Calculated properties

Formula	Space group	Case	Theory	Remark	Result
tetragonal CoPt5Zn4	P4/mmm	(001) biaxial strain, ε = -0.5%	DFT-PBEsol	-	density of states within about 0.2 eV of the Fermi level 0.434 states/eV per atom; spin polarisation near the Fermi level -39.04 %; largest spin moment on one atom 1.988 μB; energy relative to the unstrained cell 0.465 meV/atom; mean in-plane stress, positive in tension -1.163 GPa
monoclinic Y2CoIr2Ni	C2/m	-	MACE-MPA-0 (machine-learned potential)	-	bulk modulus 150 GPa
tetragonal Ta2Cu3	I4/mmm	-	MACE-MPA-0 (machine-learned potential)	-	formation energy 0.09 eV per atom
monoclinic CaTiCl5	C2/c	-	r²SCAN+D3(BJ)	doubtful	mean electron effective mass 3.33 electron masses